| Formula | Space group | Case | Method | Result |
|---|---|---|---|---|
| LaGaSe2 | Pm | - | HSE06+D3 | calculated E_gap 0.86 eV |
| Li2CaAu3 | P63/mmc | (11-22) surface | r2SCAN | γ_surf 0.84 J/m² |
| MnSnF4 | P-1 | - | r2SCAN+U | maximum on-site magnetic moment 4.25 Bohr magnetons; magnetization 0.00 T; lowest energy among non-FM spin configurations, referenced to FM -10 meV per magnetic atom |
| (NH3OH)2C4O4N10·H2O | P-1 | - | r2SCAN+rVV10 | D_calc 1.86 g/cm³; energy above the convex hull of competing phases 495 meV atom⁻¹; energy of cohesion 4.16 eV atom⁻¹ |